When cleavage fracture on a (101̄0) plane decorated with Ge_Al substitutional defects in hexagonal aluminum nitride (AlN) (space group P6₃mc, #186) (wurtzite structure, 1.62 Ge per nm² or 1 per 4 primitive cells of the plane, neutral cell, cut between atomic planes 1.79 Å apart, with Al and N outermost on both sides) is calculated with r2SCAN, the largest local moment μ_max for a cleavage gap opened by 0.25 Å without relaxation is 0.24 Bohr magnetons, the largest local moment μ_max for a cleavage gap opened by 0.45 Å without relaxation is 0.26 Bohr magnetons, the largest local moment μ_max for a cleavage gap opened by 0.65 Å without relaxation is 0.27 Bohr magnetons, the largest local moment μ_max for a cleavage gap opened by 0.9 Å without relaxation is 0.28 Bohr magnetons, the largest local moment μ_max for a cleavage gap opened by 1.4 Å without relaxation is 0.28 Bohr magnetons and the largest local moment μ_max for a cleavage gap opened by 2.2 Å without relaxation is 0.27 Bohr magnetons.
When cleavage fracture on a (0001) plane decorated with Cd_Ru substitutional defects in hexagonal ruthenium (Ru) (space group P6₃/mmc, #194) (3.95 Cd per nm² or 1 per 4 primitive cells of the plane, neutral cell, cut between atomic planes 2.13 Å apart) is calculated with r2SCAN (remark: r2SCAN probably overstates the clean faces' magnetism), the largest local moment μ_max for a cleavage gap opened by 0.45 Å without relaxation is 0.49 Bohr magnetons, the largest local moment μ_max for a cleavage gap opened by 0.54 Å without relaxation is 0.51 Bohr magnetons, the largest local moment μ_max for a cleavage gap opened by 0.65 Å without relaxation is 0.52 Bohr magnetons, the largest local moment μ_max for a cleavage gap opened by 0.9 Å without relaxation is 0.54 Bohr magnetons, the largest local moment μ_max for a cleavage gap opened by 1.4 Å without relaxation is 0.58 Bohr magnetons and the largest local moment μ_max for a cleavage gap opened by 2.2 Å without relaxation is 0.61 Bohr magnetons.
When cleavage fracture on a (111) plane decorated with Pt_Rh substitutional defects in cubic rhodium (Rh) (space group Fm3̄m, #225) (4.0 Pt per nm² or 1 per 4 primitive cells of the plane, neutral cell, cut between atomic planes 2.19 Å apart) is calculated with r2SCAN (remark: r2SCAN probably overstates the clean faces' magnetism), the largest local moment μ_max for a cleavage gap opened by 1.4 Å without relaxation is 0.42 Bohr magnetons, the largest local moment μ_max for a cleavage gap opened by 2.2 Å without relaxation is 0.54 Bohr magnetons and the maximum local magnetic moment at large rigid separation is 0.53 Bohr magnetons.
We ran RPBE on rescaled r²SCAN geometries on a free-standing 1.08 nm diameter [2-1-10] nanowire of NbSi2 (space group P6222) (30 atoms per repeat, as Nb10Si20) (remark: partly reconstructed from the ideal cut; functionals differ widely on its moments; its moments gain little, and may vanish with more k-points) and found that its maximum atomic magnetic moment is 0.00 Bohr magnetons.